First-principles data

According to r2SCAN+U and HSE06, CrTiSnO6 [P42nm] has a total infrared intensity of 17133 km/mol and a highest polar longitudinal frequency of 822 cm-1.